Computed values

MnCo2Ge (I4/mmm) was studied in r²SCAN, where its shear sound speed (polycrystalline) equals 3.482 km s⁻¹ and its θ_D from elastic constants equals 512.2 K.
Cd2Si2SbAs3 (C2) was studied in r²SCAN, where its shear sound speed (polycrystalline) equals 2.494 km s⁻¹ and its θ_D from elastic constants equals 281.3 K.
MgCd2Te2Se (P1) was studied in PET-OMat-S (machine-learned potential), where its shear sound speed (polycrystalline) equals 1.675 km s⁻¹ and its θ_D from elastic constants equals 174.0 K.
Within SevenNet-0 (machine-learned potential), Ba3Ta2TiO9 (P-3m1) is found to have a shear sound speed (polycrystalline) of 3.215 km s⁻¹ and a θ_D from elastic constants of 443.6 K.
Within PET-MAD-S 1.6 (machine-learned potential), Ag2Cu2AlInGa2Se4Te4 (C2) is found to have a shear sound speed (polycrystalline) of 1.862 km s⁻¹ and a θ_D from elastic constants of 207.8 K.
V2MoWO10 (P-4) was studied in PET-OMat-S (machine-learned potential), where its shear sound speed (polycrystalline) equals 2.203 km s⁻¹ and its θ_D from elastic constants equals 296.7 K.
Ta3Nb5W6 (Amm2) was studied in PET-MAD-S 1.6 (machine-learned potential), where its shear sound speed (polycrystalline) equals 2.051 km s⁻¹ and its θ_D from elastic constants equals 265.7 K.
MgBe3Po4 (P-43m) was studied in PET-MAD-S 1.6 (machine-learned potential), where its shear sound speed (polycrystalline) equals 1.825 km s⁻¹ and its θ_D from elastic constants equals 199.6 K.
Within Stillinger-Weber (force field), ZnCd5Se3Te2S (Pm) is found to have a shear sound speed (polycrystalline) of 2.229 km s⁻¹ and a θ_D from elastic constants of 242.6 K.
Within SevenNet-0 (machine-learned potential), Rh2CoRu5Ni4 (Cm) is found to have a shear sound speed (polycrystalline) of 2.106 km s⁻¹ and a θ_D from elastic constants of 303.4 K.
Within MACE-MPA-0 (machine-learned potential), Ca4Mg2CoRh3 (C2) is found to have a shear sound speed (polycrystalline) of 2.378 km s⁻¹ and a θ_D from elastic constants of 281.9 K.
Li2Cd2In2Te5Se (P1) was studied in r²SCAN, where its shear sound speed (polycrystalline) equals 1.603 km s⁻¹ and its θ_D from elastic constants equals 167.0 K.
Within PET-MAD-S 1.6 (machine-learned potential), Mg3TaTi2Os6 (Cmmm) is found to have a shear sound speed (polycrystalline) of 2.430 km s⁻¹ and a θ_D from elastic constants of 326.4 K.
Within MACE-MPA-0 (machine-learned potential), Hf4O2N3 (Cm) is found to have a shear sound speed (polycrystalline) of 2.783 km s⁻¹ and a θ_D from elastic constants of 396.3 K.
Mo8CP3 (P422) was studied in PET-OMat-S (machine-learned potential), where its shear sound speed (polycrystalline) equals 2.679 km s⁻¹ and its θ_D from elastic constants equals 376.0 K.
Y3MgZnGa (Cm) was studied in r²SCAN, where its shear sound speed (polycrystalline) equals 2.677 km s⁻¹ and its θ_D from elastic constants equals 307.1 K.
Mg2CdHgTe2Se2 (P1) was studied in PET-OMAD-S (machine-learned potential), where its shear sound speed (polycrystalline) equals 1.507 km s⁻¹ and its θ_D from elastic constants equals 162.1 K.
Within GGA-PBEsol, NbAl2W12 (I4/m) is found to have a shear sound speed (polycrystalline) of 2.676 km s⁻¹ and a θ_D from elastic constants of 356.2 K.
Within PET-MAD-S 1.6 (machine-learned potential), Lu4PdPt3Si4 (C2) is found to have a shear sound speed (polycrystalline) of 1.796 km s⁻¹ and a θ_D from elastic constants of 225.9 K.
Within r²SCAN, Ta2RuCoNi4 (Cmmm) is found to have a shear sound speed (polycrystalline) of 3.131 km s⁻¹ and a θ_D from elastic constants of 449.6 K.
Within SevenNet-l3i5 (machine-learned potential), AlGa3Ge4O14 (P1) is found to have a shear sound speed (polycrystalline) of 3.336 km s⁻¹ and a θ_D from elastic constants of 477.9 K.
Ni2V2O7 (C2/c) was studied in r²SCAN (remark: not the ground state), where its shear sound speed (polycrystalline) equals 3.024 km s⁻¹ and its θ_D from elastic constants equals 429.4 K.
Within EAM (force field), Fe4Ni3Pt (I4/mmm) is found to have a shear sound speed (polycrystalline) of 2.153 km s⁻¹ and a θ_D from elastic constants of 320.3 K.
Y3NpSb4 (Pm-3m) was studied in GGA-PBEsol, where its shear sound speed (polycrystalline) equals 2.154 km s⁻¹ and its θ_D from elastic constants equals 234.0 K.
In4AlP4As (I-4m2) was studied in GGA-PBEsol, where its shear sound speed (polycrystalline) equals 2.684 km s⁻¹ and its θ_D from elastic constants equals 305.7 K.
Within PET-MAD-S 1.6 (machine-learned potential), ScAlInTe4 (Imma) is found to have a shear sound speed (polycrystalline) of 1.883 km s⁻¹ and a θ_D from elastic constants of 199.1 K.
Within r²SCAN, BaSrTiRuO6 (F-43m) is found to have a shear sound speed (polycrystalline) of 4.083 km s⁻¹ and a θ_D from elastic constants of 584.0 K.
Within SevenNet-0 (machine-learned potential), ScTiNi4AlGa (Imm2) is found to have a shear sound speed (polycrystalline) of 2.437 km s⁻¹ and a θ_D from elastic constants of 339.8 K.
TaW3Mo4Ru4Pt4 (Immm) was studied in SevenNet-0 (machine-learned potential), where its shear sound speed (polycrystalline) equals 1.801 km s⁻¹ and its θ_D from elastic constants equals 244.2 K.
Within MACE-MPA-0 (machine-learned potential), V4NiPd2 (Cmmm) is found to have a shear sound speed (polycrystalline) of 2.969 km s⁻¹ and a θ_D from elastic constants of 412.4 K.
Al3GaNPAs2 (Cm) was studied in PET-MAD-S 1.6 (machine-learned potential), where its shear sound speed (polycrystalline) equals 3.781 km s⁻¹ and its θ_D from elastic constants equals 472.6 K.
ZnHg2In3P3S3 (Cm) was studied in PET-MAD-S 1.6+D3(BJ) (machine-learned potential), where its shear sound speed (polycrystalline) equals 2.140 km s⁻¹ and its θ_D from elastic constants equals 246.0 K.